2H-MoTe2 (P6_3/mmc), substitutional Pd on the Mo site (Pd_{Mo}); r2SCAN+rVV10 with HSE06 band edges (remark: less sure for a partly filled d or f shell); (+1/0) level relative to the valence band maximum 0.51 eV; (+1/0) level's depth below the conduction band minimum 0.68 eV; (0/−1) level relative to the valence band maximum 0.88 eV; (0/−1) level's depth below the conduction band minimum 0.31 eV
ordered Hf0.5Zr0.5O2 (Pc), complex of substitutional Y on the Zr site and an O vacancy (Y_{Zr}–V_{O}), ordered phase of the alloy, minimum-energy defect configuration at each q; DD-r2SCAN (remark: the supercell may bias an open shell's anisotropy; not checked against measurements); min eig(Pij), elastic dipole tensor, q = +2, EF − E_VBM = 0 (positive for expansion) 2.1 eV; median eigenvalue of Pij for q = +2 and EF = Ev (positive = lattice expansion) 8.6 eV; P_max(q = +2, EF = E_VBM), largest eigenvalue of the elastic dipole tensor (positive = expansion) 11.7 eV
a-SiO2-coated a-InGaZnO4 (model structure 2), N on O's site with added H (charge +5; spin moment 1 μB; 0.9 Å into the amorphous InGaZnO4 from the interface; nearest its centre are Zn at 1.9 Å, O at 2.2 Å and Ga at 2.4 Å) in a stack; PBEsol on HSE06 geometries (remark: atoms' shifts narrowly missed their lab check; one small model of the interface; includes a wider rearrangement of the stack; an unsure alignment; atoms move off their sites); change in initial-state Zn 2p binding energy caused by the defect at one atom 5.0 Å from its centre 0.57 eV; change in initial-state O 1s binding energy caused by the defect at one atom 5.0 Å from its centre 0.82 eV; change in initial-state O 1s binding energy caused by the defect at one atom 5.1 Å from its centre 1.06 eV; change in initial-state Ga 2p binding energy caused by the defect at one atom 5.2 Å from its centre 0.90 eV; change in initial-state O 1s binding energy caused by the defect at one atom 5.4 Å from its centre 0.33 eV
ZnF2(110), reaction Zn* + 2 F* + N2H4(g) → Zn vacancy + ZnF2(N2H4)(g) at a top Zn atom (originally bonded to 5 F), surface unit cell of 1.65 nm²; RPBE//r2SCAN+rVV10 (remark: not checked against measurements); overall ΔE per removed atom 1.13 eV